First-principles data

r2SCAN+rVV10 gives perovskite BaZrO3 with 2 Na for Ba and 1 O vacancy in 8 formula units (lowest arrangement found, stress-free, space group Pmm2) (remark: not checked against measurements) a maximum oxygen offset with respect to its site in the ideal structure of 0.34 Å.
RPBE gives Ti adatom at a close-packed Al(100) step (remark: the adatom is metastable, as it's lower once it enters or rearranges the surface) a relative energy of the lower-edge step site (terrace = 0) of -0.516 eV.
hybrid DFT (HSE06) gives V_Si near the nitrided SiO2/4H-SiC interface on the polar faces (3.2 Å into the 4H-SiC from interface 1, the Si face, (0001), of 4H-SiC against nitrided SiO2, at a site bonded to 4 C) (remark: one site in one model; a metastable level; this method missed its lab check) a fixed-geometry -1 → -2 level above the valence-band edge of 4H-SiC of 2.53 eV, a Franck-Condon relaxation energy in charge state -2 after the vertical transition from -1 of 0.43 eV, a fixed-geometry -2 → -1 level above the valence-band edge of 4H-SiC of 1.75 eV, a Franck-Condon relaxation energy in charge state -1 after the vertical transition from -2 of 0.35 eV and a configuration-coordinate difference ΔQ between the -1 and -2 charge states of 1.0 amu^½ Å.
TASK on r2SCAN+rVV10 geometries gives (0001)-oriented wurtzite AlN between shorted (111)-oriented platinum electrodes (8 cation planes thick, fcc Pt strained to fit the film, abrupt single-domain model, with 2/3 N added for each outermost cation at its top interface, polarized toward the top interface) (remark: not checked against measurements; an electrode reconstructed; an electrode reconstructed in the reference capacitor) a change in electron barrier height at the top interface relative to the stoichiometric interface of -0.25 eV.
rev-vdW-DF2 predicts that a cluster of 3 Mn atoms on a MoTe2 monolayer (most stable structure located, not reacted with the substrate) (remark: the same calculation in r2SCAN+rVV10 missed its lab check; an atom lies within the surface; rests on an intact structure that is metastable against reacting with the surface) has a per-atom atomisation energy of the adsorbed cluster into gas-phase atoms, leaving the clean slab of 1.81 eV.
DFT (r2SCAN) gives O_i defect in amorphous Ga-Zn oxide, cation ratio Ga:Zn = 1:1 (charge 0, as a peroxide ion, with O bonded to Zn at 1.96 Å, Zn at 2.07 Å, and O bonded to Zn at 2.03 Å, Zn at 2.16 Å, Zn at 2.19 Å, Zn at 2.42 Å) (remark: a learned potential made the glass) a length of the O-O bond of 1.520 Å, a harmonic frequency of the defect's highest localized mode with the host clamped of 788 cm^-1 and a mean Bader atomic charge QB of the specified O atoms of -0.73 e.
r2SCAN+rVV10 gives the ligand transfer F* + AlCl(CH3)2 → Cl* + AlF(CH3)2, which hands Cl to a top Sn atom (originally bonded to 5 O and 1 F) on fluorinated rutile SnO2(110) surface with F coverage of 9.3 nm⁻² (surface area of 1.29 nm² per cell) (remark: a structure isn't fully relaxed; its electronic state is in doubt; other bonds change too; sensitive to the slab's thickness; the saddle covers only part of the step) a Cl-Sn separation at the saddle point (bond formed in the reaction) of 2.58 Å, an Al-F separation at the saddle point (bond formed in the reaction) of 1.74 Å, an Al-Cl separation at the saddle point (bond broken in the reaction) of 2.31 Å, a F-Sn separation at the saddle point (bond broken in the reaction) of 2.43 Å and a lower limit of the imaginary vibrational frequency at the transition state of 63 cm^-1.
r2SCAN+rVV10 predicts that RuCp2 adsorbed on α-cristobalite SiO2(101) with 4.9 NH2 per nm² (coverage 0.61 per nm², intact) (remark: not checked against measurements; the surface is metastable, as it has a lower form) has an adsorption energy (negative if bound) of -0.78 eV.
rev-vdW-DF2 gives the dissociation of adsorbed AlCl3 into adsorbed AlCl2 and Cl on the Br-covered, Al-terminated Al3Ti(110) surface (8.6 Br nm⁻²) (in-plane cell area 1.4 nm²) (remark: this method missed its lab check on clean surfaces' barriers; the layer has a lower arrangement that the search missed; the surface itself rearranges; the layer rearranges into a higher form than its reference, and a lower one may exist; may include a further rebuilding of the surface; only an estimate, as no saddle converged; it binds differently on the clean surface) a ΔEa,app (covered − clean), with gas-phase reference states of 2.18 eV.
hybrid DFT (HSE06) gives the Be_Ga-V_Ga complex in GaN (gallium(III) nitride) (spin-polarized, total moment 1 μB at charge state +1 and 0 μB at charge state 0, not the lowest-energy structure but a metastable one at charge state 0) (remark: the same atoms are lower as another defect) a (+/0) defect level above the top of the valence band of 1.71 eV and a (+/0) defect level below the bottom of the conduction band of 1.50 eV.
r2SCAN+rVV10 gives the reaction NH3 → NH2* + H* (dissociative adsorption) on pristine Co(0001) surface (A = 0.84 nm² per surface cell) (remark: this method missed its lab check on barriers) a forward reaction barrier from the adsorbed state of 1.07 eV, an energy of the transition state above the separated reactants of 0.10 eV and a reverse reaction barrier of 1.04 eV.
DFT (r2SCAN) gives the As_Ge-Sb_Ge complex in Ge (germanium) (most favourable atomic arrangement for each defect charge) (remark: the pair may not be bound) a (2+/0) defect level above the top of the valence band of 0.26 eV, a pressure coefficient of the (+2/0) transition level relative to the valence band maximum of -8 meV/GPa and a d[EC − ε(+2/0)]/dP of 55 meV/GPa.
DD-RSH-CAM gives Bi_S in molybdenite (molybdenum disulphide) (space group P63/mmc) (remark: this method missed its lab check on levels) a classical barrier for electron capture by multiphonon emission at a center of charge 0 of 3.25 eV.
PBEsol on HSE06 geometries gives Ag on Si's site in 3C-SiC (space group F-43m) (3C polytype, charge 0, spin 3/2, about Td symmetry, nucleus: Si with 4 C at 1.89 Å, 5.34 Å from the atom with the most spin, mean of 12 alike) a Voronoi spin population of the atom of 0.000 electrons.
RPBE on rescaled r2SCAN geometries predicts that an unsupported (001) film with a thickness of 5.38 nm, made of Al3Zr (zirconium trialuminide) (space group I4/mmm) (D0₂₃, 37 atomic layers, symmetric Al termination, cleaved 2.14 Å above the next Al–Zr plane) (remark: not checked against measurements) has a formation energy per atom relative to the bulk compound at 0 K (chemical potential of excess atoms taken from aluminum metal) of 0.049 eV atom⁻¹ and a surface energy per nominal area at 0 K (excess atoms referenced to Al metal) of 1.20 J m⁻².
rev-vdW-DF2//r2SCAN+rVV10 predicts that the reaction HfBr* + F* + HBr(g) → HfBr2* + HF(g) at a top Hf atom (originally bonded to 6 F; already out on the surface, 6.3 Å from its lattice site) on fluorinated m-HfO2(-111) with 18.3 F/nm² (for a reconstructed variant of the surface, lateral cell area 1.31 nm²) (remark: not checked against measurements; the surface has many rebuilt forms, and lower ones may exist; the surface is metastable, as it has a lower form) has an energy of reaction for ligand uptake of 0.29 eV.